compound, case, method, shortest bond length from Ge to the ligand's O [Å], longest bond length from Ge to the ligand's O [Å], shortest bond length from Ge to hydroxide [Å], longest bond length from Ge to hydroxide [Å]
aqueous [Ge(H3SiO4)2(OH)3]⁻, "trigonal bipyramidal, singlet, ligand bound by 2 O, protonated at O ×6; ligand, in any protonation state: silicate", B3LYP-D4/C-PCM with no outer waters, 1.818, 1.890, 1.810, 1.903